DFT results

a vertical BiOBr/ZrSeS heterostructure of monolayers was studied in HSE06 with r²SCAN's spin-orbit shift, where its calculated band gap E_g of the bottom layer equals 1.38 eV and its calculated band gap E_g of the top layer equals 3.08 eV. a vertical Mo0.25W0.75S2/HgI2 heterostructure of monolayers was studied in HSE06 with r²SCAN's spin-orbit shift, where its calculated band gap E_g of the bottom layer equals 2.56 eV and its calculated band gap E_g of the top layer equals 2.05 eV. Within HSE06 with r²SCAN's spin-orbit shift, a vertical HfNCl/Sb2Te3 heterostructure of monolayers is found to have a calculated band gap E_g of the bottom layer of 0.718 eV and a calculated band gap E_g of the top layer of 3.37 eV. Within HSE06 with r²SCAN's spin-orbit shift, MoSe2 on In2Se3-oct is found to have a calculated band gap E_g of the bottom layer of 1.50 eV and a calculated band gap E_g of the top layer of 1.79 eV. a vertical ScOBr/GaSe heterostructure of monolayers was studied in HSE06 with r²SCAN's spin-orbit shift, where its calculated band gap E_g of the bottom layer equals 2.98 eV and its calculated band gap E_g of the top layer equals 4.83 eV. a vertical PtSSe/Mo0.75W0.25S2 heterostructure of monolayers was studied in HSE06 with r²SCAN's spin-orbit shift, where its calculated band gap E_g of the bottom layer equals 2.06 eV and its calculated band gap E_g of the top layer equals 2.11 eV. Within HSE06 with r²SCAN's spin-orbit shift, a vertical PtTe2/WSTe heterostructure of monolayers is found to have a calculated band gap E_g of the bottom layer of 1.65 eV and a calculated band gap E_g of the top layer of 0.646 eV. a vertical BN/BiITe heterostructure of monolayers was studied in HSE06 with r²SCAN's spin-orbit shift, where its calculated band gap E_g of the bottom layer equals 1.17 eV and its calculated band gap E_g of the top layer equals 5.65 eV. Within HSE06 with r²SCAN's spin-orbit shift, a vertical PbFI/PtSe2 heterostructure of monolayers is found to have a calculated band gap E_g of the bottom layer of 1.74 eV and a calculated band gap E_g of the top layer of 2.77 eV. a vertical MoO3/PtSe2 heterostructure of monolayers was studied in HSE06 with r²SCAN's spin-orbit shift (remark: unreliable, as it has next to no gap), where its calculated band gap E_g of the bottom layer equals 1.74 eV and its calculated band gap E_g of the top layer equals 3.04 eV. Within HSE06 with r²SCAN's spin-orbit shift, a vertical SnS/SiH heterostructure of monolayers is found to have a calculated band gap E_g of the bottom layer of 2.91 eV and a calculated band gap E_g of the top layer of 2.13 eV. WS2 on MoS2 was studied in HSE06 with r²SCAN's spin-orbit shift, where its calculated band gap E_g of the bottom layer equals 2.07 eV and its calculated band gap E_g of the top layer equals 2.04 eV. a vertical MoTe2/PtSSe heterostructure of monolayers was studied in HSE06 with r²SCAN's spin-orbit shift, where its calculated band gap E_g of the bottom layer equals 2.11 eV and its calculated band gap E_g of the top layer equals 1.37 eV. Within HSE06 with r²SCAN's spin-orbit shift, a vertical InSe/MoO3 heterostructure of monolayers (remark: unreliable, as it has next to no gap) is found to have a calculated band gap E_g of the bottom layer of 3.04 eV and a calculated band gap E_g of the top layer of 2.39 eV. a vertical WS2/Mo0.5W0.5Se2 heterostructure of monolayers was studied in HSE06 with r²SCAN's spin-orbit shift, where its calculated band gap E_g of the bottom layer equals 1.76 eV and its calculated band gap E_g of the top layer equals 2.04 eV. a vertical HfSeS/BiTeCl heterostructure of monolayers was studied in HSE06 with r²SCAN's spin-orbit shift, where its calculated band gap E_g of the bottom layer equals 1.54 eV and its calculated band gap E_g of the top layer equals 1.41 eV. a vertical GaGeTe/SnSe heterostructure of monolayers was studied in HSE06 with r²SCAN's spin-orbit shift, where its calculated band gap E_g of the bottom layer equals 1.51 eV and its calculated band gap E_g of the top layer equals 1.58 eV. Mo0.75W0.25Se2 on BiClTe was studied in HSE06 with r²SCAN's spin-orbit shift, where its calculated band gap E_g of the bottom layer equals 1.54 eV and its calculated band gap E_g of the top layer equals 1.78 eV. a vertical MoSeS/ZrS2 heterostructure of monolayers was studied in HSE06 with r²SCAN's spin-orbit shift, where its calculated band gap E_g of the bottom layer equals 1.98 eV and its calculated band gap E_g of the top layer equals 1.94 eV. Within HSE06 with r²SCAN's spin-orbit shift, WSi2N4 on WTeSe is found to have a calculated band gap E_g of the bottom layer of 1.49 eV and a calculated band gap E_g of the top layer of 2.73 eV. Within HSE06 with r²SCAN's spin-orbit shift, a vertical PtTeSe/WSeS heterostructure of monolayers is found to have a calculated band gap E_g of the bottom layer of 1.90 eV and a calculated band gap E_g of the top layer of 1.13 eV. Within HSE06 with r²SCAN's spin-orbit shift, a vertical SnSe2/PdS2 heterostructure of monolayers is found to have a calculated band gap E_g of the bottom layer of 2.21 eV and a calculated band gap E_g of the top layer of 1.45 eV. Within HSE06 with r²SCAN's spin-orbit shift, a vertical HfNI/MoSSe heterostructure of monolayers is found to have a calculated band gap E_g of the bottom layer of 1.94 eV and a calculated band gap E_g of the top layer of 1.37 eV. Within HSE06 with r²SCAN's spin-orbit shift, a vertical CdCl2/SnS2 heterostructure of monolayers is found to have a calculated band gap E_g of the bottom layer of 2.46 eV and a calculated band gap E_g of the top layer of 5.39 eV.